Simulation summary

Ba₃NiSn₄ in Pmmn was studied in r²SCAN, where its unscreened Drude plasma frequency ħω_p equals 2.14 eV, its smallest principal value of unscreened ħω_p equals 1.73 eV, its lowest plasmon energy equals 10.55 eV, its solar absorptance of an opaque sample equals 54 %, its luminous transmittance of a 10 nm thick film equals 34 % and its width of the hyperbolic region equals 0.00 eV.

Within r²SCAN+rVV10, RbDySnCl₆ in P312 is found to have a m*_DOS (electrons) of 2.8 m_e, an effective density of states at the conduction band edge at 300 K of 1.2e+20 cm^-3, a splitting between the lowest and second-lowest conduction bands of 0.08 eV, a mh of 7.2 m_e, a hole density-of-states effective mass of 7.6 m_e and a NV (300 K) of 5.3e+20 cm^-3.